DD-RSH-CAM gives the point defect Ta_i in trigonal Te (space group P3121) (remark: an unsure finite-size correction; a lower state may be missing; spin-orbit coupling matters here, and is left out; less sure for a partly filled d or f shell; a charge may not be stable; this method missed its lab check) a transition level above valence band (0/-1) of 0.38 eV and a transition level below conduction band (0/-1) of 0.06 eV.

DFT (r2SCAN) predicts that the point defect Ru_Ge in rutile GeO2 (space group P42/mnm) (global-minimum configuration found for each charge state) (remark: not checked against measurements) has a transition level above valence band (0/-1) of 2.26 eV, a pressure coefficient of the transition level's height above the valence band (0/-1) of 12 meV/GPa and a pressure coefficient of the transition level's depth below the conduction band (0/-1) of 39 meV/GPa.

hybrid DFT (HSE06) gives a vanadium dopant on a molybdenum site in molybdenite (MoS2) (space group P63/mmc) (remark: less sure for a partly filled d or f shell; this method missed its lab check) a transition level above valence band (0/-1) of 0.16 eV and a transition level below conduction band (0/-1) of 1.28 eV.

DFT (r2SCAN) predicts that the (B_C + B_C) complex in 4H-SiC (global-minimum configuration found for each charge state) (remark: not checked against measurements) has a transition level above valence band (0/-1) of 0.79 eV, a pressure coefficient of the transition level's height above the valence band (0/-1) of 5 meV/GPa and a pressure coefficient of the transition level's depth below the conduction band (0/-1) of -3 meV/GPa.

hybrid DFT (HSE06) predicts that N on O's site in amorphous InGaZnO4 (at an O site originally bonded to Ga at 2.02 Å, In at 2.11 Å, In at 2.16 Å, In at 2.29 Å) (remark: a learned potential made the glass; not checked against measurements, and a related check on crystals missed; one site in one model; includes a lasting rearrangement of the glass) has a transition level above valence band (+1/-1) of 1.70 eV.

hybrid DFT (HSE06) gives the point defect Cr_Sc in scandium aluminum nitride (ScAl7N8) (space group Cm) (ordered alloy) (remark: less sure for a partly filled d or f shell; the host's gap may be too narrow; this method missed its lab check) a transition level above valence band (+2/+1) of 0.45 eV, a transition level below conduction band (+2/+1) of 4.92 eV, a transition level above valence band (+1/0) of 2.80 eV, a transition level below conduction band (+1/0) of 2.57 eV, a transition level above valence band (0/-1) of 3.83 eV and a transition level below conduction band (0/-1) of 1.55 eV.

hybrid DFT (HSE06) predicts that O_i in a-In-Ga-O (In:Ga = 2:1) (at a site where it rests at charge 0 as a peroxide ion, with O bonded to Ga at 2.03 Å, In at 2.17 Å, In at 2.58 Å, and O bonded to Ga at 2.13 Å, In at 2.23 Å) (remark: a learned potential made the glass; not checked against measurements, and a related check on crystals missed; one site in one model) has a transition level above valence band (0/-2) of 1.98 eV.

DD-r2SCAN gives the point defect N_i in monoclinic Ga2O3 (overall spin moment 1 μB when the defect charge is +4, 0 μB when it is +3) (remark: the same atoms are lower as another defect) a transition level above valence band (+4/+3) of 1.16 eV and a transition level below conduction band (+4/+3) of 4.38 eV.

r2SCAN+rVV10 gives Mn_W–H_ad complex in free-standing monolayer 2H-WS2 (remark: such values missed their lab check) a transition level above valence band (+1/0) of 0.42 eV, a transition level below conduction band (+1/0) of 1.55 eV, a transition level relative to the vacuum level (+1/0) of -5.53 eV, a transition level above valence band (0/-1) of 1.44 eV, a transition level below conduction band (0/-1) of 0.53 eV and a transition level relative to the vacuum level (0/-1) of -4.51 eV.

hybrid DFT (HSE06) gives the point defect P_O in hafnium oxide (HfO2) (space group Pca21) (Wyckoff 4a site, coordinated by 3 Hf and 1 O, mean neighbour distance 2.21 Å) (remark: the host's gap may be too narrow; not checked against measurements) a transition level above valence band (+3/+1) of 2.83 eV, a transition level below conduction band (+3/+1) of 3.24 eV, a transition level above valence band (+1/-1) of 3.32 eV and a transition level below conduction band (+1/-1) of 2.75 eV.

rev-vdW-DF2 gives OH_S in free-standing monolayer 1T-HfS2 (remark: a shallow level, mostly set by the cell's size; depends on the cell's size; such values missed their lab check) a transition level above valence band (+1/0) of 1.01 eV, a transition level below conduction band (+1/0) of 0.21 eV and a transition level relative to the vacuum level (+1/0) of -5.51 eV.

DFT (r2SCAN) gives O_i in a-In-Zn-O (In:Zn = 5:1) (at a site where it relaxes in charge state 0 to a peroxide ion, with O–In bonds of 2.11 and 2.17 Å on one O and 2.12 and 2.16 Å on the other) (remark: a learned potential made the glass; not checked against measurements, and a related check on crystals missed; one site in one model; includes a lasting rearrangement of the glass) a transition level above valence band (0/-2) of 0.65 eV.

hybrid DFT (HSE06) gives the point defect Cr_In in indium aluminum nitride (InAl7N8) (space group Cm) (ordered alloy) (remark: less sure for a partly filled d or f shell; the host's gap may be too narrow; this method missed its lab check) a transition level above valence band (+1/0) of 2.52 eV, a transition level below conduction band (+1/0) of 2.03 eV, a transition level above valence band (0/-1) of 3.55 eV and a transition level below conduction band (0/-1) of 1.00 eV.

r2SCAN+rVV10 on r2SCAN geometries predicts that an extra Bi atom in amorphous Al2O3 (mean over cells' lowest sites) (remark: not checked against measurements; a learned potential made the glass) has a transition level above valence band (+3/+1) of 1.86 eV, a transition level above valence band (+1/0) of 2.92 eV and a transition level above valence band (0/-1) of 3.08 eV.

r2SCAN+rVV10 with HSE06 band edges + a hydrogenic model with r2SCAN's band mass gives the point defect Mg_i in cubic InAs (space group F-43m) (remark: a lower state may be missing; spin-orbit coupling matters here, and is left out; this method missed its lab check) a transition level above valence band (+2/+1) of 0.41 eV, a transition level below conduction band (+2/+1) of 0.01 eV, a transition level above valence band (+1/0) of 0.42 eV and a transition level below conduction band (+1/0) of 0.00 eV.

dielectric-dependent range-separated hybrid r2SCAN gives an adatom of K on free-standing monolayer 1T-PtS2 (remark: such values missed their lab check) a transition level above valence band (+1/0) of 2.21 eV, a transition level below conduction band (+1/0) of 0.95 eV and a transition level relative to the vacuum level (+1/0) of -5.06 eV.